clean (010) facet of β-Ga2O3, top Ga atom (originally bonded to 3 O) carrying 3 Cl and 1 DME (the surface has 3 H on its O atoms; DME = 1,2-dimethoxyethane), 1.37 nm² cell
functional: r²SCAN+rVV10
remark: a state may be metastable; the surface is metastable, as it has a lower form
atoms-in-molecules (AIM) Bader charge of Ga: 1.88 e
Q_Bader(ligands, total): -1.80 e
Δz(Ga), outward positive: 1.89 angstrom
shortest gallium–surface bond length: 1.87 angstrom
number of unbroken bonds between the Ga atom and the surface: 2

GaF3(01-12) surface at a six-coordinate site, top Ga atom (originally bonded to 6 F) carrying 3 HCOO (the surface has 3 F fewer), 2.01 nm² cell
functional: r²SCAN+rVV10
remark: a state may be metastable
atoms-in-molecules (AIM) Bader charge of Ga: 2.18 e
Q_Bader(ligands, total): -1.89 e
Δz(Ga), outward positive: -0.01 angstrom
shortest gallium–surface bond length: 1.87 angstrom
number of unbroken bonds between the Ga atom and the surface: 3

Cl-covered GaN(0001) having three Cl atoms for each four uppermost Ga, top Ga atom (originally bonded to 3 N and 2 Cl) carrying 2 OCH3 (the surface has 2 Cl fewer), 1.05 nm² cell
functional: r²SCAN+rVV10
remark: a state may be metastable; the polar slab has an unscreened field
atoms-in-molecules (AIM) Bader charge of Ga: 1.75 e
Q_Bader(ligands, total): -1.28 e
Δz(Ga), outward positive: -0.02 angstrom
shortest gallium–surface bond length: 1.94 angstrom
number of unbroken bonds between the Ga atom and the surface: 3

ferroelectric SrBi2Ta2O9, point defect Ga_Sr
functional: r2SCAN meta-GGA
gallium Bader net charge at a total defect charge of +1: 1.90 e
gallium Bader net charge at a total defect charge of -1: 0.81 e